With r2SCAN, we obtain for rutile MoO2 [P42/mnm] (+3.6% shear strain between [110] and [001]) a mean nearest-neighbour distance of 1.998 Å, a shortest O nearest-neighbour distance of 1.997 Å and a maximum first-shell O–neighbour separation r$_{max}$ of 2.061 Å.
Calculations on Hf$_4$Zr [I4/m, tetragonal] with SevenNet-l3i5 (machine-learned potential) yield a Voigt–Reuss–Hill shear modulus of 23.89 GPa, a VRH Young's modulus of 66.57 GPa, an elastic constant C$_{11}$ of 135.0 GPa, an elastic constant C$_{12}$ of 88.61 GPa, an elastic constant C$_{13}$ of 88.52 GPa and an elastic constant C$_{33}$ of 134.9 GPa.